{"formula": "cubic IrAs3(110)/orthorhombic CaB2O4(001)", "xc": "r2SCAN+rVV10", "separation work [J/m^2]": 0.545, "smallest cross-interface atomic separation [angstrom]": 2.09, "interface dipole potential [eV]": 1.11}
{"formula": "cubic Al(100)/monoclinic As2S3(010)", "xc": "r2SCAN+rVV10", "remark": "this method failed a lab check: work of separation", "separation work [J/m^2]": 1.55}
{"formula": "cubic Ag(110)/rhombohedral BaB2O4(11-20)", "xc": "r2SCAN+rVV10", "remark": "this method failed a lab check: work of separation", "separation work [J/m^2]": 0.653}
{"formula": "tetragonal TiAl(101)/cubic Ca3SnO(110)", "xc": "r2SCAN+rVV10", "remark": "this method failed a lab check: work of separation", "separation work [J/m^2]": 1.24}